Simulation summary

| Formula | Space group | Case | Theory | Remark | Result |
|---|---|---|---|---|---|
| 4H-SiC | - | pair made of substitutional As on the Si site and a Si-site vacancy (As_Si–V_Si), on the hexagonal site of Si and the quasi-cubic site of Si, net spin 1 μB at charge -2 and 0 μB at charge -3, in a metastable form at charge -2 | HISS | this method missed its lab check | charge-state transition level (-2/-3) referenced to the VBM 3.10 eV; charge-state transition level (-2/-3) under the CBM 0.58 eV |
| zinc-blende AlP | F-43m | Pd on Al's site | HSE | less sure for a partly filled d or f shell; a charge may not be stable | charge-state transition level (-1/-2) referenced to the VBM 1.99 eV; charge-state transition level (-1/-2) under the CBM 0.30 eV |
| ordered Ga0.125Al0.875N | #8 | substitutional Pt on the Ga site (Pt_Ga), an ordered alloy | DD-RSH-CAM | spin-orbit coupling matters here, and is left out; less sure for a partly filled d or f shell; a charge may not be stable | charge-state transition level (+3/+2) referenced to the VBM 0.27 eV; charge-state transition level (+3/+2) under the CBM 5.71 eV |
| ordered Ga0.5Al0.5Sb | #115 | substitutional O on the Sb site (O_Sb), an ordered alloy | r²SCAN+rVV10 with HSE06 band edges | spin-orbit coupling matters here, and is left out; this method missed its lab check | charge-state transition level (+1/-1) referenced to the VBM 0.56 eV; charge-state transition level (+1/-1) under the CBM 0.53 eV |
| HfO2 | #137 | substitutional Co on the Hf site (Co_Hf) | DD-RSH-CAM | less sure for a partly filled d or f shell; this method missed its lab check | charge-state transition level (+4/-1) referenced to the VBM 2.15 eV; charge-state transition level (+4/-1) under the CBM 5.20 eV; charge-state transition level (-1/-2) referenced to the VBM 2.67 eV; charge-state transition level (-1/-2) under the CBM 4.68 eV; charge-state transition level (-2/-3) referenced to the VBM 6.51 eV; charge-state transition level (-2/-3) under the CBM 0.84 eV |
| an extra Co atom in amorphous SiO2 of low density | - | mean over cells' lowest sites | PBEsol on r²SCAN geometries | not checked against measurements; the glass is a bond-switching model | charge-state transition level (+2/+1) referenced to the VBM 1.18 eV; charge-state transition level (+1/0) referenced to the VBM 3.01 eV; acceptor ionization energy (0/-1) 4.99 eV |
| interstitially incorporated Ca in amorphous Si2N2O | - | mean over cells' lowest sites | HSE06 on r²SCAN geometries | not checked against measurements; a learned potential made the glass; the guest binds to a flaw of the glass in some cells; a charge between them is left out, as it didn't stay on the guest | charge-state transition level (+2/0) referenced to the VBM 2.09 eV |
| interstitial oxygen in amorphous Ga2O3 | - | at a site where it rests at charge 0 as a peroxide ion, with O bonded to Ga at 2.14 Å, Ga at 2.16 Å, and O bonded to Ga at 1.84 Å | HSE | a learned potential made the glass; not checked against measurements, and a related check on crystals missed; a single hole may be bound too weakly; one site in one model; a lower form of another sort isn't counted | charge-state transition level (-1/-2) referenced to the VBM 1.23 eV |
| diamond cubic Si | Fd-3m | Au on Si's site next to Ge on Si's site, net spin 3 μB at charge 0 and 2 μB at charge -1, in a metastable form at charge -1 | HSE | the spin is unsure; the pair isn't bound at some charges | acceptor ionization energy (0/-1) 0.75 eV; charge-state transition level (0/-1) under the CBM 0.39 eV |
| MgAl2O4 spinel | Fd-3m | vanadium (V, which isn't a vacancy) on Mg's site | DD-RSH-CAM | less sure for a partly filled d or f shell; the host's gap may be too wide; this method missed its lab check | charge-state transition level (+3/+2) referenced to the VBM 2.04 eV; charge-state transition level (+3/+2) under the CBM 7.19 eV; charge-state transition level (+2/+1) referenced to the VBM 2.75 eV; charge-state transition level (+2/+1) under the CBM 6.49 eV; charge-state transition level (+1/0) referenced to the VBM 6.27 eV; donor ionization energy (+1/0) 2.97 eV |
| wurtzite BeO | P63mc | B on Be's site, net spin 0 μB at charge -3 and 1 μB at charge -4, in a metastable form at charge -3 | HSE | the same atoms are lower as another defect; an unsure charge correction | charge-state transition level (-3/-4) referenced to the VBM 8.38 eV; charge-state transition level (-3/-4) under the CBM 1.19 eV |
| corundum (Al2O3) | - | pair made of an O-site vacancy and an O-site vacancy (V_O–V_O), net spin 0 μB at charge 0 and 1 μB at charge -1 | r²SCAN | this method missed its lab check | acceptor ionization energy (0/-1) 6.30 eV; charge-state transition level (0/-1) under the CBM 0.85 eV |
| c-BN | - | N-site vacancy (V_N), net spin 1 μB at charge +2 and 0 μB at charge +1 | HISS | this method missed its lab check | charge-state transition level (+2/+1) referenced to the VBM 1.21 eV; charge-state transition level (+2/+1) under the CBM 5.44 eV |
| InGaZnO4 | #10 | pair made of substitutional Li on the Zn site and F at an interstitial site (Li_Zn–F_i), with its cations ordered, net spin 3 μB at charge +1 and 2 μB at charge 0, in a metastable form at charge 0 | DD-r²SCAN | the same atoms are lower as another defect | charge-state transition level (+1/0) referenced to the VBM 0.86 eV; donor ionization energy (+1/0) 3.22 eV |
| Al2SbAs | P-4m2 | Cd on Al's site, an ordered alloy | HSE | spin-orbit coupling matters here, and is left out; not converged with the cell's size; not checked against measurements | acceptor ionization energy (0/-1) 0.40 eV; charge-state transition level (0/-1) under the CBM 0.94 eV |
| Ge4Se3S | P-1 | interstitial Ti, an ordered alloy | r²SCAN+rVV10 with HSE06 band edges | a lower state may be missing; less sure for a partly filled d or f shell | charge-state transition level (+3/+2) referenced to the VBM 0.46 eV; charge-state transition level (+3/+2) under the CBM 0.99 eV; charge-state transition level (+2/0) referenced to the VBM 0.88 eV; charge-state transition level (+2/0) under the CBM 0.58 eV |
| ordered Hf0.5Zr0.5O2 | #7 | pair made of substitutional Ga on the Hf site and H at an interstitial site (Ga_Hf–H_i), an ordered alloy, in its lowest form at each charge | r²SCAN | not checked against measurements | charge-state transition level (0/-2) referenced to the VBM 3.48 eV; linear pressure coefficient of ε(0/-2) − E_VBM 7 meV/GPa; pressure coefficient of the energy separation from the (0/-2) level up to the CBM 6 meV/GPa |
| YAG (Y3Al5O12) | Ia-3d | Re on Al's site, on the 16a site with 6 O neighbours at a mean 1.92 Å | G0W0@r²SCAN + r²SCAN relaxation energies | spin-orbit coupling matters here, and is left out; less sure for a partly filled d or f shell; an unsure finite-size correction; the carriers may be the host's own; a charge may not be stable; the host's gap may be too narrow; not converged with the cell's size; not checked against measurements | charge-state transition level (+4/+3) referenced to the VBM 0.84 eV |
| an adatom of Si on free-standing monolayer 1T-SnS2 | - | - | dielectric-dependent range-separated hybrid r²SCAN | the adatom has sunk in, nearly as a split interstitial; the same atoms are lower as another defect; a charge is only barely stable; such values missed their lab check | charge-state transition level (-1/-2) referenced to the VBM 3.47 eV; charge-state transition level (-1/-2) under the CBM 0.12 eV; position of the -1/-2 defect transition level relative to E_vac -4.56 eV |
| Sb on Hf's site in free-standing monolayer 1T-HfS2 | - | - | dielectric-dependent range-separated hybrid r²SCAN | such values missed their lab check | charge-state transition level (+1/0) referenced to the VBM 1.22 eV; donor ionization energy (+1/0) 1.83 eV; position of the +1/0 defect transition level relative to E_vac -6.27 eV; acceptor ionization energy (0/-1) 1.45 eV; charge-state transition level (0/-1) under the CBM 1.60 eV; position of the 0/-1 defect transition level relative to E_vac -6.04 eV |
| ordered In0.25Al0.75As | #215 | Si at an interstitial site (Si_i), an ordered alloy | HSE | a lower state may be missing; the guest may have taken a host atom's site; this method missed its lab check | charge-state transition level (+4/+2) referenced to the VBM 0.32 eV; charge-state transition level (+4/+2) under the CBM 1.83 eV |
| Zn2SnO4 | P4122 | Na on Zn's site, on the 4a site with 6 O neighbours at a mean 2.12 Å | HSE | a lower state may be missing; a charge may not be stable; the host's gap may be too narrow; not checked against measurements | acceptor ionization energy (0/-1) 0.53 eV; charge-state transition level (0/-1) under the CBM 2.78 eV |
| m-ZrO2 | - | substitutional vanadium on the Zr site, net spin 1 μB at charge +2 and 0 μB at charge +1 | r²SCAN | the same atoms are lower as another defect; one charge would lose its carrier to a band; the host itself traps this carrier about as well; this method missed its lab check | charge-state transition level (+2/+1) referenced to the VBM -0.17 eV; charge-state transition level (+2/+1) under the CBM 4.32 eV |
| monolayer phosphorene (free-standing) containing In_P | - | - | HSE | a charge is only barely stable; such values missed their lab check | acceptor ionization energy (0/-1) 1.58 eV; charge-state transition level (0/-1) under the CBM 0.02 eV; position of the 0/-1 defect transition level relative to E_vac -3.88 eV |
| rhombohedral Sb2Te3 | R-3m | Ni on Sb's site | HSE | an unsure finite-size correction; spin-orbit coupling matters here, and is left out; less sure for a partly filled d or f shell; a charge may not be stable; this method missed its lab check | charge-state transition level (-1/-2) referenced to the VBM 0.47 eV; charge-state transition level (-1/-2) under the CBM 0.00 eV |
| luzonite Ga0.75Al0.25As | #215 | Si at an interstitial site (Si_i), an ordered alloy | DD-RSH-CAM | a charge may not be stable; a lower state may be missing; the guest may have taken a host atom's site; this method missed its lab check | charge-state transition level (+4/+2) referenced to the VBM 0.14 eV; charge-state transition level (+4/+2) under the CBM 1.76 eV |
| rhombohedral BaTiO3 | - | Ta at an interstitial site (Ta_i) | HSE | a lower state may be missing; spin-orbit coupling matters here, and is left out; less sure for a partly filled d or f shell; the host's gap is unsure; the guest may have taken a host atom's site; this method missed its lab check | charge-state transition level (+4/+3) referenced to the VBM 3.30 eV; charge-state transition level (+4/+3) under the CBM 0.86 eV |
| zinc-blende GaAs | #216 | pair made of substitutional N on the As site and substitutional Si on the Ga site (N_As–Si_Ga), in its lowest form at each charge | DD-r²SCAN | the pair may not be bound | charge-state transition level (+1/-1) referenced to the VBM 1.14 eV; linear pressure coefficient of ε(+1/-1) − E_VBM 22 meV/GPa; pressure coefficient of the energy separation from the (+1/-1) level up to the CBM 91 meV/GPa |
| α-quartz SiO2 | #154 | pair made of substitutional F on the O site and H at an interstitial site (F_O–H_i), net spin 0 μB at charge +2 and 1 μB at charge +1, in a metastable form at charge +1 | DD-r²SCAN | one charge is never the lowest (negative U); the pair isn't bound at some charges | charge-state transition level (+2/+1) referenced to the VBM 6.47 eV; charge-state transition level (+2/+1) under the CBM 4.11 eV |
| rutile (TiO2) | - | substitutional Au on the Ti site (Au_Ti), net spin 0 μB at charge -1 and 1 μB at charge -2 | r²SCAN | depends on the cell's size; a lower state was found; this method missed its lab check | charge-state transition level (-1/-2) referenced to the VBM 1.62 eV; charge-state transition level (-1/-2) under the CBM 0.60 eV |
| ferroelectric LiNbO3 | R3c | Ag on Nb's site | HSE | less sure for a partly filled d or f shell; a charge may not be stable; the host's gap is unsure | acceptor ionization energy (0/-1) 1.58 eV; charge-state transition level (0/-1) under the CBM 3.55 eV; charge-state transition level (-1/-2) referenced to the VBM 1.76 eV; charge-state transition level (-1/-2) under the CBM 3.37 eV |
| wurtzite ZnO | #186 | pair made of substitutional Cu on the Zn site and substitutional In on the Zn site (Cu_Zn–In_Zn), in its lowest form at each charge | HSEsol | its two charges lie on unlike sites or axes; not checked against measurements | charge-state transition level (+1/0) referenced to the VBM 2.23 eV; linear pressure coefficient of ε(+1/0) − E_VBM -2 meV/GPa; pressure coefficient of the energy separation from the (+1/0) level up to the CBM 17 meV/GPa |